rhombohedral SnSi$_3$CGe$_3$ (#160), (11-20) slab, slab thickness = 5.7 Å by LDA -> work function φ 5.0 eV
TaRhNiCu (I-4m2), (100) surface, 3.8 Å film by PBEsol -> E$_{surf}$ 2.7 J/m^2
rhombohedral LiLa$_2$FeO$_6$ (#148) by vdW-DF-C09 (remark: not the ground state) -> highest spin moment of any atom 2.252 μ_B
LaRhPdP$_2$, thin film exposing the (100) face, roughly 8 angstroms thick, using the ordered phase's crystallographic axes by LDA+U -> average DOS within approximately ±0.2 eV of the Fermi level 0.623 states/eV per atom
Sc4RuZnGa2 (R-3m), Ir substituting for Ru, 1 in 4 by r2SCAN -> energy of substitution -0.8 eV
SrIrNiZn, thin film exposing the (11-20) face, slab thickness of about 8 Å by HSE06 -> computed band gap 0.0 eV
trigonal Pt$_7$Au$_2$ (#162), (0001) slab, slab thickness = 13.7 Å by PET-OMAD-S (machine-learned potential) -> E$_{surf}$ 1.5 J/m^2
tetragonal V$_2$RhPd$_2$ (#139), (101) slab, slab thickness = 8.0 Å by MACE-MPA-0 (machine-learned potential) -> E$_{surf}$ 2.1 J/m^2
orthorhombic NbReS$_2$Te$_2$ (#44), (110) slab, slab thickness = 5.1 Å by HSE06 (remark: doubtful) -> computed band gap 0.6 eV
monoclinic Rb$_2$ScSbTe$_4$ (#10) by LDA -> E$_{form}$ -1.0 eV atom⁻¹
orthorhombic MgZnAl$_4$O$_8$ (#38) by SevenNet-0+D3(BJ) (machine-learned potential) -> Hill-averaged shear modulus G$_H$ 94.41 GPa, VRH-averaged elastic modulus E 245.6 GPa, max. Γ phonon freq. (computed cell) 747.4 cm^-1, ΔH$_{mix}$ relative to MgAl$_2$O$_4$ (Cmcm) and ZnAl$_2$O$_4$ (Cmcm) -2.396 meV/atom, ν$_{VRH}$ 0.301, polycrystalline P-wave velocity 8.630 km/s
hexagonal Hf$_5$Si$_3$ (#193), substitutional iron impurity at the silicon site, doped with 5.56% iron by TASK -> average DOS within approximately ±0.4 eV of the Fermi level 0.449 states/eV per atom, spin polarization P close to the Fermi level -3.49 %, total magnetization of the cell 2.49 μ_B, highest spin moment of any atom 2.776 μ_B